Calculated properties

Task: estimate the rev-vdW-DF2 result for the reaction RhF6(g) + 3/4 Si2H6(g) → Rh(s) + 3/2 SiF4(g) + 9/4 H2(g) (remark: this method missed its lab check, putting depositions too far uphill).
Answer: reaction energy (electronic) -15.10 eV, Gibbs free energy of reaction at 200 °C and 1 bar partial pressure of each gas -16.14 eV, Gibbs free energy of reaction at 300 °C and 1 bar partial pressure of each gas -16.34 eV and Gibbs free energy of reaction at 400 °C and 1 bar partial pressure of each gas -16.54 eV

Q: What does RPBE//rev-vdW-DF2 give for the reaction Mo(acac)3(g) + 4 chd(g) → Mo(s) + 7/2 cyclo[CH2CH2CH2CH2CHCH](g) + 3 CH3CCC(CH3)O(g) + 3 CO(g) (acac: acetylacetonate, chd: 1,3-cyclohexadiene) (remark: this method missed its lab check, putting depositions too far uphill)?
A: The reaction energy (electronic) is 5.53 eV, the Gibbs free energy of reaction at 200 °C and 1 bar partial pressure of each gas is 1.18 eV, the Gibbs free energy of reaction at 300 °C and 1 bar partial pressure of each gas is 0.33 eV and the Gibbs free energy of reaction at 400 °C and 1 bar partial pressure of each gas is -0.50 eV.